{"formula": "Sc2C", "sg": "P-3m1", "case": "calculated at 300 K", "xc": "r²SCAN", "remark": "metallic, and in good metals electrons carry most of the heat; the lattice part leaves out scattering by electrons, so may be too high", "phononic part of the thermal conductivity for heat flow along the crystallographic a axis [W/mK]": 36, "lattice thermal conductivity along [010] [W/mK]": 36, "κph ∥ c [W/mK]": 12}
{"formula": "Sc3Te2S2", "sg": "C2/m", "case": "calculated at 600 K", "xc": "r²SCAN", "remark": "metallic, and in good metals electrons carry most of the heat; the lattice part leaves out scattering by electrons, so may be too high", "κL [W/mK]": 2.9, "phonon thermal conductivity of the isotopically pure crystal [W/mK]": 2.9, "phonon thermal conductivity for a grain size of 100 nm [W/mK]": 2.2, "lattice thermal diffusivity [mm²/s]": 1.7, "constant-volume volumetric heat capacity ρc_v [MJ/(m³ K)]": 1.71, "heat-capacity-weighted mean anharmonic linewidth relative to frequency (%)": 3.1}